First-principles data

| compound | system | theory | remark | result |
|---|---|---|---|---|
| gaseous WF5(OiPr)⁺ | doublet, cation of: pentafluoro(isopropoxo)tungsten | ωB97X-D3(BJ) | the ion is at best metastable | shortest W-F distance (center to ligand) 1.795 Å; longest W-F distance (center to ligand) 1.836 Å; W-O distance 2.034 Å; smallest F-W-F angle 89 degrees; largest F-W-F angle 172 degrees; smallest F-W-O angle 83 degrees |
| gaseous WF4(OH) | name: tetrafluoro(hydroxo)tungsten | ωB97X-D3(BJ) | - | shortest W-F distance (center to ligand) 1.832 Å; longest W-F distance (center to ligand) 1.906 Å; W-O distance 1.857 Å; smallest F-W-F angle 90 degrees; largest F-W-F angle 180 degrees; smallest F-W-O angle 86 degrees |
| gaseous WF5(NEtMe)⁺ | doublet, cation of: (ethylmethylamido)pentafluorotungsten | ωB97X-D3(BJ) | the ion is at best metastable | shortest W-F distance (center to ligand) 1.805 Å; longest W-F distance (center to ligand) 1.821 Å; W-N distance 2.155 Å; smallest F-W-F angle 89 degrees; largest F-W-F angle 168 degrees; smallest F-W-N angle 83 degrees |
| gaseous WF5(SMe) | name: pentafluoro(methanethiolato)tungsten | ωB97X-D3(BJ) | - | shortest W-F distance (center to ligand) 1.832 Å; longest W-F distance (center to ligand) 1.869 Å; W-S distance 2.316 Å; smallest F-W-F angle 84 degrees; largest F-W-F angle 170 degrees; smallest F-W-S angle 84 degrees |
| gaseous W(vinyl)F5⁺ | doublet, rearranged, cation of: pentafluoro(vinyl)tungsten | ωB97X-D3(BJ) | - | shortest W-F distance 1.800 Å |
| gaseous WF5(NHMe) | - | PBE0-D3(BJ) | - | shortest W-F distance (centre to ligand) 1.839 Å; longest W-F distance (centre to ligand) 1.867 Å; W-N distance (centre to ligand) 1.924 Å; intrinsic atomic orbital charge on the central W 2.33 e; Bader charge on the central W 3.39 e |
| gaseous WF5(NEt2)⁺ | doublet, cation of: (diethylamido)pentafluorotungsten | ωB97X-D3(BJ) | the ion is at best metastable | shortest W-F distance (center to ligand) 1.807 Å; longest W-F distance (center to ligand) 1.820 Å; W-N distance 2.148 Å; smallest F-W-F angle 89 degrees; largest F-W-F angle 170 degrees; smallest F-W-N angle 84 degrees |